First-principles data

1. near-interfacial V_Ge center in a GeO₂-on-Ge(001) stack, 8.4 Å into the Ge from interface 2, at a site bonded to 4 Ge: HSE (remark: one site in one model; this method missed its lab check) isotropic HFCC (73Ge) of the atom with the largest spin population, charge state -1 -111.5 MHz
2. near-interface Ge vacancy, SiO₂ on relaxed (001) Si₀.₂₅Ge₀.₇₅, 6.1 Å into the Si0.25Ge0.75 from interface 2, at a site bonded to 3 Ge + 1 Si: HSE (remark: one site in one model; this method missed its lab check) isotropic HFCC (73Ge) of the atom with the largest spin population, charge state -2 -102.2 MHz